- fully passivated Si(100)-2×1 with one OH on each dimer atom along one side of the row and one H on each along the other, band of the antisymmetric Mo-O stretch of O bonded to Mo (one mode per cell) at the reacting site after the step O-H* + MoO2Cl2 → O-MoO2Cl* + HCl, A_cell = 1.2 nm²: DFT-PBEsol (remark: the product may have lower forms) mean length of the stretching bonds 1.693 Å
- Ni2Al3 (P-3m1), Cl on Al's site, the 2d Al site: RPBE + defect scattering theory (remark: not checked against measurements) residual resistivity in the dilute limit (averaged over directions) 26.3 μΩ cm per at.%